harmonic transition-state theory on optB88-vdW//rev-vdW-DF2 gives the dissociation of adsorbed CH<sub>2</sub>CHCHC into adsorbed CHCHCHC and H on the Al/Ru-terminated RuAl(110) surface (remark: the same calculation in rev-vdW-DF2 missed its lab check on barriers) a log10 k<sub>fwd</sub> (s⁻¹) at 200 °C of 10.6, a log10 k<sub>fwd</sub> (s⁻¹) at 300 °C of 11.1, a log10 k<sub>fwd</sub> (s⁻¹) at 400 °C of 11.4 and a log10 of the reverse reaction rate per site in s⁻¹ at unit coverages and 300 °C of 7.1.
r2SCAN+rVV10 predicts that the band of the Si-H stretch of SiH bonded to two Ge and Si (one mode per cell) at the reacting site after the step PH3(g) → PH2* + H* (at the two atoms of one dimer (bare Si and bare Si)) on clean 2×1-reconstructed Si<sub>0.25</sub>Ge<sub>0.75</sub>(001) surface (lateral cell size 2.5 nm²) (remark: the product may have lower forms) has a harmonic frequency of 2161 1/cm, a Morse-estimated fundamental ν<sub>01</sub> of 2081 1/cm and a harmonic freq. (deuterated, H → D) of 1555 1/cm.
ωB97M-V/SMD//B3LYP-D4 gives the TS for cleavage of the Zn-S bond of the ZnS cluster model Zn(OH)(H<sub>2</sub>O)<sub>2</sub>-SH by acid hydrolysis with aqueous H<sub>3</sub>O⁺ (3 further explicit waters, etchant at 1 mol/L, hydrolysis; at this point: Zn-S breaks) a Wiberg bond order (WBO) of the zinc–sulfur bond to the leaving group of 0.04, an intrinsic atomic orbital partial charge on the central zinc atom of 1.56 e and a charge of the departing S atom in the intrinsic atomic orbital basis of -0.81 e.
HISS predicts that one added water molecule (whole or as two hydroxyls) in amorphous In-Ga oxide (In:Ga = 1:5) (at a site beside a void where it rests at charge 0 as two hydroxyls, with O bonded to Ga at 1.97 Å, Ga at 2.12 Å, and O bonded to Ga at 1.93 Å, In at 2.17 Å) (remark: a learned potential made the glass; not checked against measurements, and a related check on crystals missed; one site in one model) has a dissociation energy ΔE<sub>diss</sub> (intact molecule → two hydroxyls) of -0.29 eV.